{"compound": "C8H14CdO12", "space_group": "P-1", "method": "r2SCAN+rVV10", "hole mass (at 18° from a) [m_e]": 5.0, "hole mass (at 3° from [101]) [m_e]": 10, "hole mass (at 3° from the normal to the ac plane) [m_e]": 31}
{"compound": "LiAcOBr2", "space_group": "P4/nmm", "method": "r²SCAN", "hole mass (in the ab plane) [m_e]": 2.4, "hole mass (along c) [m_e]": 4.8}
{"compound": "BiInSe2", "space_group": "R3m", "method": "r2SCAN+rVV10", "hole mass (in the ab plane) [m_e]": 0.34, "hole mass (along c) [m_e]": 0.18}
{"compound": "In2F3", "space_group": "C2/m", "method": "r²SCAN", "hole mass (at 12° from c) [m_e]": 0.39, "hole mass (along b) [m_e]": 1.5, "hole mass (at 12° from the normal to the bc plane) [m_e]": 4.5}